Computed values

At the DD-PBE0 level, an O vacancy in amorphous In-Ga-Zn oxide (In:Ga:Zn = 1:1:2) (remark: a learned potential made the glass; not checked against measurements) shows a σ(E$_{m}$) for long-range migration from the deepest site, over samples, q = +2 of 0.16 eV.

According to HISS, an O vacancy in amorphous In-Ga-Zn oxide (In:Ga:Zn = 4:1:1) (remark: a learned potential made the glass; not checked against measurements) has a σ(E$_{m}$) for long-range migration from the deepest site, over samples, q = +2 of 0.21 eV.

At the HSE06 (relaxed in HSE06) level, hydrogen interstitial (H_i) in a-In-Ga-Zn-O with In:Ga:Zn = 1:2:1 (remark: a learned potential made the glass; the activation energy is too high, to judge by measurements) shows a σ(E$_{m}$) for long-range migration from the deepest site, over samples, q = +1 of 0.18 eV.

According to DFT-HSE06, interstitial H in amorphous In-Sn-Zn oxide (In:Sn:Zn = 3:1:2) (remark: a learned potential made the glass; the activation energy is too high, to judge by measurements on In-Ga-Zn oxides) has a σ(E$_{m}$) for long-range migration from the deepest site, over samples, q = +1 of 0.09 eV.